First-principles data

| compound | space group | case | method | remark | static dielectric constant | expt. |
|---|---|---|---|---|---|---|
| Zn2MgS2Se | P3m1, trigonal | under biaxial strain of -1.5% in the (0001) plane | DFT (PBE) | - | 9 | - |
| 4H-SiC | P63mc | -3.6% biaxial strain in the (0001) plane | DFT (PBEsol) | - | 10 | unstrained SiC (4H, P63mc): static permittivity = 9.66 (300 K) |
| ZnMg3O4 | Pmm2, orthorhombic | - | DFT (PBEsol) | - | 9 | - |
| ZnMgSeTe | P3m1, trigonal | - | DFT (PBEsol) | - | 9 | - |
| YSc2In2N5 | Immm | +0.8% biaxial strain in the (001) plane | DFT (PBE) | doubtful | 71 | - |
| zinc-blende gallium(III) nitride | - | - | PBE+D3(BJ)-ATM | - | 11 | static permittivity = 9.3 (zincblende) |
| Hf2ThO6 | C2/c, monoclinic | lattice parameters set to ThTi2O6 values | DFT (r2SCAN) | - | 18 | - |
| wurtzite aluminium phosphide | - | - | DFT (LDA) | - | 11 | AlP (zincblende, F-43m): static permittivity = 9.8 |
| rock-salt NaBr | Fm-3m | +2% uniaxial strain along [001] | PBEsol+D3(BJ) | - | 6 | unstrained NaBr (Fm-3m): static permittivity = 6.4 (table mostly at 300 K) |
| lanthanum lutetium oxide (LaLuO3) | P3m1, trigonal | under biaxial strain of -0.75% in the (0001) plane | DFT (PBEsol) | - | 21 | unstrained LaLuO3 (perovskite, Pnma): static permittivity = 22 (single crystal) |
| LiCsO | Cmcm, orthorhombic | - | DFT (PBEsol) | - | 10 | - |
| Al3As2Sb | I-4m2 | +2% biaxial strain in the (001) plane | DFT (PBE) | doubtful | 13 | - |
| NaCsTe | P4/nmm, tetragonal | - | DFT (PBE) | - | 9 | - |
| K2NaCl3 | P-3m1 | -1.5% biaxial strain in the (0001) plane | DFT (PBEsol) | - | 5 | - |
| YPaO4 | I41/amd | +4.5% biaxial strain in the (001) plane | r2SCAN+D3(BJ) | - | 30 | - |
| table salt (NaCl) | P6_3/mmc, hexagonal | input structure: wurtzite (B4) | DFT (PBE) | - | 5 | NaCl (Fm-3m): static permittivity = 5.62 (293 K, at 2 MHz) |
| calcium fluoride (CaF2) | Fm-3m, cubic | under biaxial strain of +2.4% in the (001) plane | DFT (PBEsol) | - | 9 | unstrained CaF2 (Fm-3m): static permittivity = 6.76 (at 100 kHz) |
| YLuO3 | P3m1, trigonal | - | DFT (LDA) | - | 18 | - |
| WSTe | R3m, rhombohedral | at 1 GPa | PBE+D3(BJ) | - | 16 | - |
| CaI2 | Pnnm | +1.6% uniaxial strain along [010] | DFT (PBEsol) | - | 8 | - |
| hexagonal lanthana | - | - | DFT (PBEsol) | - | 26 | static permittivity = 30 (approximate value) |
| calcite-type magnesium carbonate | - | - | DFT (PBE) | - | 7 | static permittivity = 8.1 (298 K) |
| elpasolite cesium sodium indium chloride | - | - | DFT (PBE) | - | 9 | - |
| wurtzite gallium(III) phosphide | - | uniaxial strain ε = +0.5% along [1-100] | DFT (PBEsol) | doubtful | 12 | unstrained GaP (zinc blende, F-43m): static permittivity = 11.11 (300 K) |